DFT results

N_O with an additional F near the a-SiO2/a-InGaZnO4 interface, model 2, at a depth of 1.5 Å in amorphous InGaZnO4 from interface 1; HISS (remark: one site in one model; the defect moves or rebonds away from this site; an unsure charge correction; includes a wider rearrangement of the stack; its depth differs with its charge; not checked against measurements); fluorine binding energy (positive when bound, relative to the free atom) for a charge-conserving reaction at q = +4: 3.44 eV
non-crystalline HfO2 carrying 6.7 fluorine atoms per nm² of surface, Br atom (bonded to Hf of the surface) of reacted HBr (split into Br (on Hf) and H (on O)), at a coverage of 0.84/nm²; r²SCAN on r²SCAN+rVV10 geometries (remark: one small patch, and a learned potential made the glass; the surface is metastable, as it has a lower form; other products may be lower); Bader effective charge of bromine in the ground state: -0.69 e; Bader charge on Br in the core-hole state, including the charge of the hole: 0.08 e; ΔN_Bader of the adsorbate (core-hole state minus ground state, overestimates charge transfer): 0.23
single Au atom adsorbed on the Al(111) surface at a biaxial tensile strain of 3%; transition-state theory on r²SCAN+rVV10 (remark: not checked against measurements); jump rate per path along the easiest diffusion direction at 25 °C: 2.3e+10 s⁻¹; jump rate per path along the easiest diffusion direction at 100 °C: 5.4e+10 s⁻¹
glassy As2Se3, reaction Se-Se + HCl → Se-Cl + H-Se of one molecule with one Se-Se bond, at one 2.36 Å bond picked for a low transition state, with the attacked Se bonded to 1 Se and 1 As, and the leaving Se to 1 Se and 1 As at an angle of 99° to the bond, with the molecule beside it, before it reacts; r²SCAN+rVV10 (remark: a learned potential made the glass); internuclear distance r(Se–Se), attacked atom to leaving atom: 2.37 Å; Se(attacked)–Cl(molecule) distance: 3.67 Å; distance of the transferred hydrogen atom from the molecule's chlorine atom: 1.35 Å; Se(leaving)–H(transferred) distance: 4.07 Å
gas-phase oxidative addition Ir(hfac)(CO)2 + SiH2Cl2 -> IrH(SiHCl2)(hfac)(CO)2 (hfac = hexafluoroacetylacetonate), hfac: hexafluoroacetylacetonate; PBE0-D3(BJ)//ωB97X-D3(BJ) (remark: the same calculation in ωB97M-V missed its lab check on transition metals' reaction enthalpies); enthalpy of reaction at 298 K: -54.8 kJ/mol
aqueous conversion of [Ce(NO3)(H2O)8]³⁺ (tricapped trigonal prismatic, singlet, ligand bound by 1 O) to [Ce(NO3)(H2O)6]³⁺ (dodecahedral, singlet, ligand bound by 2 O), balanced by liquid water; ligand, in any protonation state: nitrate; r²SCAN-D4/SMD//B3LYP-D4 with no outer waters (remark: not checked against measurements); ΔG°(25 °C): -3.9 kJ/mol
amorphous In-Ga-Zn-O (In:Ga:Zn = 3:2:1), In atom (bonded to 6 O; 2.64 Å from the defect) at interstitial H (charge +1; as a hydroxyl; nearest metals Ga at 2.5 Å, In at 2.6 Å, In at 2.7 Å, In at 2.8 Å and In at 2.8 Å); LAK on r²SCAN geometries (remark: such values missed their lab check, which had only other elements; a learned potential made the glass); ¹¹⁵In NMR quadrupolar coupling parameter C_Q: 232 MHz
α-cristobalite SiO2(101) with 4.9 Q³ silanols/nm², C atom (in a molecule with no bond to the surface; bonded to H, 2 C and Zr; one of 5 alike) of intact adsorbed ZrCp(NMe2)3, at a coverage of 0.61/nm²; r²SCAN+rVV10 (remark: at best metastable, as a reacted form is lower); bond length d(C-H): 1.08 Å; smallest bonded C–C distance: 1.41 Å; C-C bond length (max): 1.42 Å; bond length d(C-Zr): 2.51 Å; vertical distance above the highest heavy atom of the adsorbate-free surface: 2.1 Å
amorphous In-Zn oxide (In:Zn = 2:1), In atom (bonded to 6 O at 2.15 to 2.25 Å), defect-free, quenched sample 7; DFT (r2SCAN) (remark: such values missed their lab check, which had only other elements; a learned potential made the glass); ¹¹⁵In NMR quadrupolar coupling parameter C_Q: -97 MHz; electric field gradient asymmetry parameter: 0.62
hydroxylated α-Al2O3(0001), with 15.3 bridging OH per nm², loss peak (mostly the O-H stretch of hydrogen-bonded OH bonded to two Al; the higher in wavenumber of 2 such) in the infrared difference spectrum (after less before, reacting groups only, field normal to the surface, 20 cm-1 line width) of the step O-SiMe3* + ZnEt2 → O-ZnEt* + SiMe3Et (earlier: SiMe3(NMe2) binds at O-H and loses NMe2 as HNMe2), 1.4 nm² cell; r²SCAN+rVV10 (remark: such values missed their lab check in r2SCAN+rVV10; the product may have lower forms); harmonic wavenumber: 3861 cm-1
the reaction Ru(Me-amd)2(CO)2* + O* → Ru(Me-amd)2(CO)* + CO2* on Ru(0001), Me-amd: N,N'-dimethylacetamidinate; rev-vdW-DF2 (remark: the saddle is only one stage's, and another may be higher; a lower path, on which other bonds change too, may exist; the barrier may be far too high, as the path may not begin at the reactant's lowest pose; DFT didn't follow the whole path); length of the breaking Ru-C bond in the transition state: 2.65 Å; TS C···O distance (bond formation): 1.20 Å; modulus of the imaginary harmonic frequency of the transition structure on a rigid slab: 147 cm-1; net Bader charge of the adsorbate at the transition state: -0.66 e; ZPE difference between transition state and initial state: 0.02 eV
amorphous In-Ga-Zn-O (In:Ga:Zn = 10:1:1), In atom (neighbours O at 2.03, 2.22, 2.29 and 2.30 Å; nearest metal In at 3.06 Å; 3.48 Å from the defect) with the most spin in its sphere at an O vacancy holding one H (charge 0; as H on metal; the missing O was bonded to 2 In and 1 Ga; nearest metals Ga at 2.1 Å, In at 2.4 Å, In at 2.8 Å, In at 3.2 Å and In at 3.5 Å); LAK on r²SCAN geometries (remark: not checked against measurements; a learned potential made the glass; it may ionize in a larger cell; the isotropic part lacks core polarization; this form is never the stable one in HSE06); ¹¹⁵In isotropic hyperfine coupling constant: 6506 MHz; smallest-magnitude principal value of the ¹¹⁵In hyperfine tensor: 6407 MHz; principal ¹¹⁵In hyperfine coupling constant of intermediate magnitude: 6415 MHz; strongest principal hyperfine coupling to the indium-115 nucleus: 6695 MHz
bixbyite In2O3, O–Ti defect pair (O(i)–Ti(In)), net charge +2, electron spin 1/2, host In site with 6 bonds to O averaging 2.19 Å, symmetry close to C1; r²SCAN on HSE06 geometries; summed spin population Σρ(In): -0.01 electrons; summed spin population Σρ(O): 1.03 electrons; summed spin population Σρ(Ti): -0.02 electrons
SnS-type monolayer PbGeS2 with Ge and S in the upper half and Pb and S in the lower half, clamped-lattice coherent switching, path coordinate s taken over all atoms; r²SCAN+rVV10 (remark: not checked against measurements); energy at s = 0.98 Å relative to the initial state: 84.5 meV per 4-atom cell; energy at s = 1.11 Å relative to the initial state: 27.5 meV per 4-atom cell; energy at s = 1.25 Å relative to the initial state: 0.1 meV per 4-atom cell
polar orthorhombic (Pca21) Hf0.5Zr0.5O2 with Be on 3.12% of the cation sites and compensating vacancies on 1.56% of the O sites, (111) thin film, in-plane biaxial strain 0%, one Zr16Hf15BeO63 quasirandom supercell, homogeneous ferroelectric switching with the path passing through the tetragonal polymorph; DFT-LDA (remark: the same calculation in r2SCAN+rVV10 missed its lab check; the tetragonal structure is distorted; real films switch at far lower fields); intrinsic switching field from the maximum slope of the energy path, forward: 11.5 MV/cm; E_c (intrinsic, max. path slope, backward): 9.8 MV/cm
bare Mo(110) surface, band of the up-and-down vibration of H bonded to three Mo (mixed with the in-plane vibration of H bonded to three Mo; one mode per cell) at the reacting site after the step NMe2* → MeN=CH2* + H* (earlier: NMe2 is adsorbed alone), cell area 1.1 nm²; r²SCAN+rVV10 (remark: the product may have lower forms); portion of the band attributable to the stated motion: 56 %